{"compound": "Fe2Cu4SeS3", "space_group": "Cm", "system": "fixed Fe2Pd4SeS3 cell", "method": "r²SCAN+rVV10", "D(E) averaged from about 0.2 eV below to about 0.2 eV above EF [states/eV per atom]": 0.481}
{"compound": "PdNiSi2", "space_group": "P21/m", "system": "at a pressure of 6 GPa", "method": "optB88-vdW", "D(E) averaged from about 0.2 eV below to about 0.2 eV above EF [states/eV per atom]": 0.318}
{"compound": "Al2B3N4As", "space_group": "Imm2", "method": "TASK", "D(E) averaged from about 0.2 eV below to about 0.2 eV above EF [states/eV per atom]": 0.083}
{"compound": "Hf4AuHgC2", "space_group": "P-6m2", "method": "hybrid DFT (HSE06)", "D(E) averaged from about 0.2 eV below to about 0.2 eV above EF [states/eV per atom]": 0.404}
{"compound": "MoZrW2C4", "space_group": "P2/m", "method": "OFR2", "D(E) averaged from about 0.2 eV below to about 0.2 eV above EF [states/eV per atom]": 0.469}
{"compound": "Rh4CuAl3", "space_group": "R-3m", "system": "+1% uniaxial strain along [1-100], other dimensions held", "method": "optB88-vdW", "D(E) averaged from about 0.2 eV below to about 0.2 eV above EF [states/eV per atom]": 0.363}
{"compound": "Nb5Cu", "space_group": "P4/mmm", "method": "DFT (r2SCAN)", "D(E) averaged from about 0.2 eV below to about 0.2 eV above EF [states/eV per atom]": 0.956}
{"compound": "Mg2HfPO6", "space_group": "R3", "method": "DFT (r2SCAN)", "remark": "doubtful: the average over energy may be far from the value at the Fermi level itself, and can even change the other way", "D(E) averaged from about 0.2 eV below to about 0.2 eV above EF [states/eV per atom]": 0.485}
{"compound": "TaPd6Zn", "space_group": "P4/mmm", "method": "DFT (PBEsol)", "D(E) averaged from about 0.2 eV below to about 0.2 eV above EF [states/eV per atom]": 0.427, "isotropic shear modulus μ (Hill approximation) [GPa]": 79.94, "VRH Young's modulus [GPa]": 212.0, "elastic constant C11 [GPa]": 272.8, "elastic constant C12 [GPa]": 176.8, "elastic constant C13 [GPa]": 168.2}
{"compound": "MnCrP2", "space_group": "P63/mmc", "system": "fixed MnWP2 cell", "method": "DFT (r2SCAN)", "D(E) averaged from about 0.2 eV below to about 0.2 eV above EF [states/eV per atom]": 0.722, "DOS spin polarization near EF [%]": -5.93, "maximum atom-resolved spin moment [μB]": 3.359}
{"compound": "Mn2Ir4GaAl", "space_group": "P4/mmm", "method": "PBEsol+SOC", "D(E) averaged from about 0.2 eV below to about 0.2 eV above EF [states/eV per atom]": 0.593, "maximum atom-resolved spin moment [μB]": 3.380, "largest orbital moment magnitude on any atom [μB]": 0.105}
{"compound": "WFe2Ni", "space_group": "P4/mmm", "system": "-0.8% biaxial strain in the (001) plane", "method": "DFT (PBEsol)", "D(E) averaged from about 0.2 eV below to about 0.2 eV above EF [states/eV per atom]": 0.831, "⟨vF⟩ [10⁵ m/s]": 2.631, "DOS spin polarization near EF [%]": -33.59, "maximum atom-resolved spin moment [μB]": 1.008, "magnetocrystalline anisotropy energy E_MCA (positive favors an easy axis) [meV per atom]": 0.100, "K_MCA (> 0 for an easy axis) [MJ/m³]": 1.403}
{"compound": "Nb3WAl2B2", "space_group": "P3m1", "method": "MS-B86bl", "D(E) averaged from about 0.2 eV below to about 0.2 eV above EF [states/eV per atom]": 0.364}
{"compound": "USn", "space_group": "R-3m", "system": "+0.8% uniaxial strain parallel to [0001]", "method": "hybrid DFT (HSE06)", "remark": "doubtful: it relaxed to a cell whose proportions differ from the given one's by over 8%", "D(E) averaged from about 0.2 eV below to about 0.2 eV above EF [states/eV per atom]": 0.578, "DOS spin polarization near EF [%]": 2.04, "maximum atom-resolved spin moment [μB]": 2.049, "total energy per atom referenced to zero strain [meV per atom]": 0.804, "uniaxial normal stress (compression negative) [GPa]": 1.197}
{"compound": "Ru3Ni5", "space_group": "Cmmm", "method": "DFT (r2SCAN)", "D(E) averaged from about 0.2 eV below to about 0.2 eV above EF [states/eV per atom]": 1.478}
{"compound": "Nb4Cu", "space_group": "Fmmm", "method": "BEEF-vdW", "D(E) averaged from about 0.2 eV below to about 0.2 eV above EF [states/eV per atom]": 0.912}